Computed values

At the PET-OMat-S (machine-learned potential) level, a sheet of Mo2SSe3 (+0.8% uniaxial strain along a shortest lattice vector) shows a strain energy of 0.592 meV/atom and a uniaxial stress (tension positive) of 0.758 N/m.
According to PBEsol, MnFe2Ni in C2/m (remark: doubtful) has an a of 8.159 Å, a unit cell dimension b of 2.429 Å, a lattice parameter c of 4.245 Å, a mass density of 9.025 g cm⁻³, a mean distance to the closest neighbouring atom of 2.428 Å and an angle β between the conventional lattice vectors a and c of 99.75 degrees.
At the PBE0@PBE level, In3AlN4 in No. 25 shows a calculated lowest direct bandgap of 1.867 eV.
At the PET-MAD-S 1.6 (machine-learned potential) level, Mo2S2SeTe in No. 156 (remark: doubtful: it includes the strain energy of another functional's geometry) shows a ΔH_f of -0.70 eV/atom.